Formula; Case; Method; Remark; Binding energy of the Co 2p3/2 photoemission line (zero at the Fermi level, calibrated using one measured line) [eV]
uncovered (0001) face of cobalt; "surface Co atom (bonded to 9 Co, and to C of the adsorbate; 0.1 Å above the adsorbate-free surface's top heavy atom; one of 3 alike) beside the adsorbed product of the step NMe2* → NMe* + CH3* (earlier: NMe2 is adsorbed alone), at a coverage of 1.19/nm²"; r²SCAN ΔSCF on r²SCAN+rVV10 geometries; "its lab check passed, but had no case like this; its calibration, in a metal, may not carry over; the product may have lower forms; about the mean of a spin-split line"; 778.37